Simulation summary

Q: What does r2SCAN meta-GGA give for Cu<sub>3</sub>NiPd (space group P-1)?
A: The first-neighbor distance r(Ni–Ni) is 2.41 Å, the first-neighbor distance r(Cu–Cu) is 2.47 Å, the d<sub>NN</sub>(Ni–Cu) is 2.48 Å and the d<sub>NN</sub>(Pd–Cu) is 2.55 Å.

Q: What does r2SCAN meta-GGA give for NiPt<sub>2</sub>Sc<sub>2</sub>Zn (space group Ibam)?
A: The plasma energy is 3.19 eV, the rms electron group velocity at E<sub>F</sub> is 4.31 ×10⁵ m/s, the interconnect figure of merit ρλ is 22.7 ×10⁻¹⁶ Ω m², the minimum plasma energy ħω_p is 2.14 eV, the largest intraband plasma frequency is 3.76 eV and the ρλ product along the best axis is 17.6 ×10⁻¹⁶ Ω m².